Computed values

| Compound | Case | Theory | Remark | d$_{min}$(F_ads-Hf_surf) [Å] | d$_{min}$(Ti_ads-O_surf) [Å] | Length of the shortest O-H···F H-bond, measured from the surface H atom to the acceptor [Å] | Largest change in Ti-F bond length on adsorption [Å] |
|---|---|---|---|---|---|---|---|
| TiF$_{4}$ on hydroxylated monoclinic HfO$_{2}$($\bar{1}$11) with 2.3 terminal and 2.3 bridging OH per nm² | coverage 0.76 × 10¹⁴ cm⁻², molecular state | r2SCAN+rVV10 | distant slab atoms move, so it may depend on the cell's size | 2.13 | 2.00 | 1.74 | 0.211 |